First-principles data

tetragonal TiTaSn₄ in I4/mcm was studied in r2SCAN, where its a-axis length equals 6.922 Å and its unit-cell edge length c equals 11.30 Å.
Within r2SCAN, a copper atom occupying a cobalt lattice site in cubic Zr₂Co₆B in Fm3̄m (1 in 24) is found to have an a-axis length of 7.526 Å, an average distance from the dopant site to its nearest neighbor of 2.039 Å and a ΔV_atom/V_atom of 0.192 %.
Within r2SCAN, orthorhombic Zn₂SSe in Pmm2 is found to have an a-axis length of 3.909 Å, a b lattice parameter of 3.910 Å and a unit-cell edge length c of 16.58 Å.
Ti2Nb4Ni9 in Cm was studied in r2SCAN, where its a-axis length equals 8.439 Å, its b lattice parameter equals 11.04 Å, its unit-cell edge length c equals 5.963 Å, its density ρ equals 8.400 g cm⁻³, its average distance from each atom to its closest neighbor equals 2.508 Å and its lattice angle β of the conventional cell equals 134.9 deg.
A copper atom occupying a cobalt lattice site in tetragonal CoAl₅ in I4/mcm (1 in 4) was studied in PBEsol, where its a-axis length equals 6.202 Å, its unit-cell edge length c equals 9.645 Å, its avg. dopant–NN distance (10 neighbors) equals 2.584 Å and its ΔV_atom/V_atom equals 1.391 %.
In substituting for Sn in ScFe2SnO6 in R3 (1 in 4) was studied in r2SCAN, where its a-axis length equals 5.237 Å, its unit-cell edge length c equals 14.06 Å, its avg. dopant–NN distance (6 neighbors) equals 2.170 Å and its ΔV_atom/V_atom equals -0.099 %.
Within r²SCAN+D3(BJ), a bromine atom occupying a selenium lattice site (site 6 of 6) in monoclinic WMo₃Se₆Te₂ in Cm (1 in 12) is found to have an a-axis length of 27.43 Å, a b lattice parameter of 3.357 Å, a unit-cell edge length c of 5.819 Å, an avg. dopant–NN distance (3 neighbors) of 2.628 Å and a ΔV_atom/V_atom of 0.212 %.
Within HSE06, a beryllium atom occupying a silicon lattice site in beta-Sr₂SiO₄ in P2₁/c (1 in 4) is found to have an a-axis length of 5.684 Å, a b lattice parameter of 7.137 Å, a unit-cell edge length c of 10.83 Å, an avg. dopant–NN distance (4 neighbors) of 1.610 Å and a ΔV_atom/V_atom of -0.638 %.
A vanadium atom occupying a chromium lattice site in tetragonal Cr₄Ga in I4/m (5% V) was studied in r2SCAN, where its a-axis length equals 6.403 Å, its unit-cell edge length c equals 2.896 Å, its avg. dopant–NN distance (14 neighbors) equals 2.665 Å and its ΔV_atom/V_atom equals 0.676 %.
Within r2SCAN, a tantalum atom occupying a niobium lattice site in tetragonal Nb₂IrRh in P4/mmm (1 in 16) is found to have an a-axis length of 4.041 Å, a unit-cell edge length c of 3.854 Å, an avg. dopant–NN distance (12 neighbors) of 2.818 Å and a ΔV_atom/V_atom of -0.001 %.
Within r2SCAN, tetragonal CaNi₄Sb₂ in P4₂/mnm is found to have an a-axis length of 7.624 Å and a unit-cell edge length c of 3.923 Å.
Within r2SCAN, Sn substituting for In (site 2 of 2) in Rh4NiZnIn2 in P4/mmm (12.5% Sn) is found to have an a-axis length of 4.371 Å, a unit-cell edge length c of 6.163 Å, an avg. dopant–NN distance (8 neighbors) of 2.639 Å and a ΔV_atom/V_atom of -0.006 %.